DFT results

crystal; space group; case; method; result
BaTiSi3O9(0001); P-6c2; terminated by a half-occupied layer of BaTi over 3 O; r²SCAN; theoretical forbidden gap width at the crystal surface 0.59 eV
Ba2TiS4(001); P21/m; terminated by Ba over S, from the bulk band edges; HSE; conduction band minimum below the vacuum level 1.7 eV